With r²SCAN, we obtain for intermetallic Mn<sub>2</sub>CoIr (space group No. 119) a permittivity at 633 nm (ε1) of 0.28 and a permittivity at 633 nm (ε2) of 24.
With r2SCAN+rVV10, we obtain for La4Ni4Bi3Sb5 (space group P-4m2) a permittivity at 633 nm (ε1) of 2.3 and a permittivity at 633 nm (ε2) of 12.